Computed values

At the r²SCAN level, Ag2In8Sb4As3Te3 (C2, monoclinic) shows a bulk modulus of 46 GPa.